Calculated properties

Calculations on a neutral vacancy on the Si sublattice (site 3 of 6) in C2Ge2Si3Sn (Pm, monoclinic) (32-atom host supercell) with r2SCAN yield a mean radial displacement of the defect's first coordination shell (positive outward) of -0.339 angstrom and a maximum host-atom displacement of 0.796 angstrom.

Calculations on a neutral vacancy on the Ti sublattice (site 3 of 3) in RbSe8Ti5 (C2/m, monoclinic) (28-atom host supercell) with r2SCAN yield a mean radial displacement of the defect's first coordination shell (positive outward) of -0.001 angstrom and a maximum host-atom displacement of 0.113 angstrom.

With PBEsol, we obtain for a neutral vacancy on the Si sublattice (site 6 of 9) in Ge2Si13Sn (Cm, monoclinic) (32-atom host supercell) (remark: doubtful: the cell, or its vacuum, may be too small for this result) a mean radial displacement of the defect's first coordination shell (positive outward) of 0.208 angstrom and a maximum host-atom displacement of 0.894 angstrom.

With r2SCAN, we obtain for a neutral vacancy on the Sr sublattice in Au2Pd3Sr (P6/mmm, hexagonal) (36-atom host supercell) a mean radial displacement of the defect's first coordination shell (positive outward) of -0.045 angstrom and a maximum host-atom displacement of 0.227 angstrom.

Calculations on a neutral Y-on-Ir antisite (5-fold site) in YIr2Si2 (P4/nmm) (30-atom cell) with PBEsol yield a mean radial displacement of the defect's first coordination shell (positive outward) of 0.338 angstrom and a maximum host-atom displacement of 0.422 angstrom.

Calculations on a neutral vacancy on the Sc sublattice (next to 4 Au and 4 Pt) in Au3PtSc4 (Pmmm, orthorhombic) (32-atom host supercell) with r2SCAN yield a mean radial displacement of the defect's first coordination shell (positive outward) of 0.338 angstrom and a maximum host-atom displacement of 0.687 angstrom.

With PBEsol, we obtain for a neutral vacancy on the Mn sublattice in Co2FeMn (I-4m2, tetragonal) (32-atom host supercell) (remark: doubtful: the cells may be in different spin or electronic states, so their differences needn't come from the stated change) a mean radial displacement of the defect's first coordination shell (positive outward) of -0.033 angstrom and a maximum host-atom displacement of 0.050 angstrom.

Calculations on a neutral vacancy on the O sublattice (site 2 of 5) in GeLu2O7Si (Cm, monoclinic) (33-atom host supercell) with HSE06 yield a mean radial displacement of the defect's first coordination shell (positive outward) of 0.039 angstrom and a maximum host-atom displacement of 0.785 angstrom.

With r2SCAN, we obtain for a neutral Mo-on-W antisite in NbWMoCo5 (Amm2) (32-atom cell) a mean radial displacement of the defect's first coordination shell (positive outward) of 0.001 angstrom and a maximum host-atom displacement of 0.022 angstrom.

With r2SCAN, we obtain for a neutral vacancy on the Sb sublattice (site 2 of 3) in AgCa2Ni3Sb4 (P-4m2, tetragonal) (30-atom host supercell) a mean radial displacement of the defect's first coordination shell (positive outward) of 0.102 angstrom and a maximum host-atom displacement of 0.183 angstrom.

Calculations on a neutral vacancy on the Ba sublattice in Ba2GaNbO6 (P4/mmm, tetragonal) (30-atom host supercell) with r2SCAN yield a mean radial displacement of the defect's first coordination shell (positive outward) of 0.037 angstrom and a maximum host-atom displacement of 0.143 angstrom.

Calculations on a neutral vacancy on the Ir sublattice in CaIr2Zn4 (I4/mmm, tetragonal) (28-atom host supercell) with r2SCAN yield a mean radial displacement of the defect's first coordination shell (positive outward) of -0.014 angstrom and a maximum host-atom displacement of 0.051 angstrom.